DFT results

| compound | space group | theory | result |
|---|---|---|---|
| MnFe2Pd3Ni6 | Pmm2, orthorhombic | DFT-PBE | total magnetic moment per atom 1.18 μ_B/atom |
| Sc2YAlO6 | R3, rhombohedral | MACE-MPA-0 (machine-learned potential) | VRH shear modulus G 81.85 GPa; E_Hill 209.3 GPa; single-crystal elastic constant C11 308.9 GPa; single-crystal elastic constant C12 137.5 GPa; single-crystal elastic constant C13 92.72 GPa; single-crystal elastic constant C33 201.3 GPa |
| ZnIn2SnO6 | P-6m2 | PET-OMAD-S (machine-learned potential) | atomic volume 12.7 Å³ per atom |
| Ag5Cl4Br | I4/mmm, tetragonal | PBEsol0 | calculated lowest direct bandgap 4.444 eV |